First-principles data

[r2SCAN+rVV10] monoclinic HgPbK2I4 (C2/m): mean electron mass = 0.68 m_e
[r2SCAN meta-GGA] orthorhombic VCa5N5 (Pbcm): mean electron mass = 0.72 m_e
[r2SCAN+rVV10] AuAl5Te8 (P-42m): mean electron mass = 0.51 m_e
[r2SCAN meta-GGA] orthorhombic SrGeO2S (Cmcm): mean electron mass = 0.43 m_e
[r2SCAN+rVV10] monoclinic C10H8O8Zn (C2/c): mean electron mass = 3.90 m_e
[r2SCAN+U+rVV10] Mn2VBr6 (C2/m): mean electron mass = 2.00 m_e
[r2SCAN+rVV10] monoclinic Sr6S5 (C2/m): mean electron mass = 0.57 m_e
[r2SCAN+rVV10] orthorhombic Cs2Se2 (Pbam): mean electron mass = 1.30 m_e
[r2SCAN+rVV10] trigonal Bi2RbCs2Br9 (P321): mean electron mass = 0.47 m_e
[r2SCAN meta-GGA] A-type Tb2O3: mean electron mass = 0.81 m_e
[r2SCAN meta-GGA] tolovkite (IrSbS) (P213): mean electron mass = 1.60 m_e
[r2SCAN meta-GGA] monoclinic IrCoTi2As2 (Pm): mean electron mass = 3.10 m_e